Task: estimate the HSE06+D3 result for AgAuN4Te2 [P-1] (-0.75% uniaxial strain along [010]).
Answer: lowest zone-center optical phonon frequency (negative if imaginary) 27.62 cm⁻¹